Q: What does DFT-r2SCAN give for tetragonal NiZn4 intermetallic (space group I4/m)?
A: The 300 K resistivity of 8-nm-wide square nanowires from r2SCAN, corrected for spin-orbit interaction where applicable is 20.6 μΩ·cm, the Drude relaxation time at 300 K (r2SCAN, with any spin-orbit correction) is 15.3 fs, the electrical resistivity due to phonon scattering at 77 K in the Ziman approximation, using r2SCAN with any correction for spin-orbit interaction is 1.32 μΩ·cm, the plasma energy ħω_p calculated with r2SCAN, including any SOC shift is 6.40 eV, the r2SCAN phonon-limited temperature coefficient of resistivity α at 300 K with any correction for spin-orbit coupling is 0.356 % per K and the maximum-to-minimum directional resistivity ratio from r2SCAN with any spin-orbit coupling correction is 1.06.

Q: What does r2SCAN+rVV10 give for tetragonal ordered TlTe0.75Se0.25 (space group I4/mcm)?
A: The modulus of elasticity in shear is 14 GPa and the E is 36 GPa.

Task: estimate the an optimally tuned hybrid with spin-orbit coupling result for trigonal Mg2Al2Se5 (magnesium aluminum selenide) (space group P-3m1).
Answer: computed energy band gap 2.7 eV

Q: What does r2SCAN, from the optical spectrum give for SrLaCuSi3 (space group Fmmm)?
A: The plasma frequency of the Drude term is 2.93 eV.

Task: estimate the Boltzmann equation in PET-OMat, on a structure that the potential relaxed and DFT didn't result for hexagonal Gd6NiTe2 (gadolinium nickel telluride) (space group P-62m) (temperature: 300) (remark: without scattering by electrons or spins; metallic, and in good metals electrons carry most of the heat; the lattice part leaves out scattering by electrons, so may be too high).
Answer: average phonon thermal conductivity at 300 K from Boltzmann transport with an ML potential 1.82 W/(m K), κ_ph at 300 K along the most thermally conductive direction, from the BTE using a machine learning potential (MLP) 2.30 W/(m K), phonon thermal conductivity κ_ph in the direction where it is lowest, from the Boltzmann equation with an ML potential at 300 K 1.57 W/(m K), max/min LTC anisotropy at 300 K (MLIP-BTE) 1.46, average lattice thermal conductivity without isotope scattering at 300 K from the Boltzmann transport equation with a machine-learned interatomic potential 1.84 W/(m K) and lattice thermal conductivity κ_a at 300 K (Boltzmann transport, ML potential) 1.57 W/(m K)

Q: What does DFT-r2SCAN give for rhombohedral magnesium hexafluorostannate (MgSnF6) (space group R-3) (spin-paired calculation)?
A: The computed energy band gap is 6.3 eV.

Task: estimate the r2SCAN+rVV10 result for AgIn2SbTe2 (space group I-4m2).
Answer: theoretical density 5.84 g/cm3, decomposition energy (negative if stable) 17 meV per atom and cohesive energy per atom 2.99 eV/atom

Q: What does AMSET without the carriers' screening of phonons (r2SCAN's bands fitted to HSE06's, with spin-orbit coupling) give for orthorhombic zinc germanium nitride (space group Pna21)?
A: The fraction of hole scattering due to polar phonons in the pure crystal at 600 K is 94 %, the p-type power factor anisotropy at 600 K (AMSET, best-axis peak over worst-axis value at the same doping) is 1.4, the maximum p-type power factor along the best axis at 600 K from AMSET is 13.2 μW/(cm K²), the hole conductivity σ_p from AMSET (10¹⁹ holes/cm³, 600 K) is 10 S/cm and the AMSET-calculated mobility at 600 K for a hole concentration of 10¹⁹ cm⁻³ is 6 cm2/V·s.